First-principles data

## amorphous InGaZnO₄ with one O atom replaced by F, E_F at the CBM, chemical potentials referenced to ½F₂ and ½O₂
DD-PBE0 results
remark: a learned potential made the glass; not checked against measurements; some sites trap no further electrons
site-to-site variation (standard deviation) of ΔH_f for the defect with charge +1: 0.32 eV